DFT results

HSE06 without dispersion (on r2SCAN+rVV10's structures) run on Sb2TeSe2 (space group C2/m), scheme: MBD-FI, parts: chains finished: interchain binding energy (HSE06, no dispersion correction) = 103 meV/Å